First-principles data

CCCC adsorbed on Al/Ru-terminated RuAl(110) was studied in optB88-vdW//rev-vdW-DF2 (remark: the same calculation in rev-vdW-DF2 missed its lab check), where its ΔE_form (ref. CH4(g) and H2(g)) equals 6.22 eV.
Within HSE06, a single oxygen vacancy near the interface between (100)-oriented orthorhombic HfO2 and the amorphous SiO2 beneath it (3.3 Å into the amorphous SiO2 from interface 2, at a site bonded to 2 Si, Fermi level at the VBM of orthorhombic HfO2, against O2 molecules) (remark: one site in one model; not checked against measurements) is found to have a ΔEf, charge state +2 of 2.40 eV, a ΔEf, charge state +1 of 4.61 eV and a ΔEf, charge state 0 of 5.45 eV.
SiH3SiHSiH3 adsorbed at 0.7 iPr-DAD nm⁻² precoverage on the Si-terminated CoSi2(111) surface (1.49 nm² cell, iPr-dad: 1,4-diisopropyl-1,4-diazabutadiene) was studied in optB88-vdW//rev-vdW-DF2 (remark: the same calculation in rev-vdW-DF2 missed its lab check on clean surfaces; a pose with a barely broken bond is lower; an adsorbed state may be short-lived), where its ΔE_form (ref. SiH4(g) and H2(g)) equals -1.21 eV.
IrF adsorbed on Ir(111) precovered with 23.3 B per nm² (1.03 nm² cell) was studied in RPBE//rev-vdW-DF2 (remark: the same calculation in rev-vdW-DF2 missed its lab check on clean surfaces; the surface itself rearranges; the search may have missed a lower arrangement of the layer), where its formation energy referenced to solid Ir and gas-phase HF and H2 equals -0.66 eV and its adsorption energy penalty vs. the clean surface (positive = weaker binding) equals -1.36 eV.
Si on C's site near the interface of nitrided SiO2 on the polar faces of 4H-SiC (0.4 Å into the 4H-SiC from interface 2, the C face, (000-1), of 4H-SiC against nitrided SiO2, at a site bonded to 1 O + 3 Si, Fermi level at the VBM of 4H-SiC, against Si and graphite) was studied in HISS (remark: one site in one model; not checked against measurements), where its ΔEf, charge state +1 equals -0.14 eV and its ΔEf, charge state 0 equals 0.06 eV.
CH3CHI on Cl-precovered Ru(0001) (5.9 Cl/nm²) (1.02 nm² cell) was studied in optB88-vdW//rev-vdW-DF2 (remark: the same calculation in rev-vdW-DF2 missed its lab check on clean surfaces), where its formation energy E_f with respect to gaseous CH4, HI and H2 equals 0.73 eV and its adsorption energy penalty vs. the clean surface (positive = weaker binding) equals -1.27 eV.
Hf(CH3O)(MeCp)(CH3) adsorbed on Si-terminated HfSi(210) (axes b < c < a) was studied in r2SCAN+rVV10//rev-vdW-DF2 (remark: the same calculation in rev-vdW-DF2 missed its lab check), where its formation energy relative to Hf(s), CH4(g), H2O(g) and H2(g) equals 3.94 eV.
SiHI2 on CoSi(100) with mixed Co/Si termination and an iPr-amd precoverage of 1.3 per nm² (1.56 nm² cell, iPr-amd: N,N'-diisopropylacetamidinate) was studied in RPBE//rev-vdW-DF2 (remark: the same calculation in rev-vdW-DF2 missed its lab check on clean surfaces; a bond is so stretched that an adsorbate may be little more than its pieces), where its formation energy E_f with respect to gaseous HI, SiH4 and H2 equals -1.72 eV.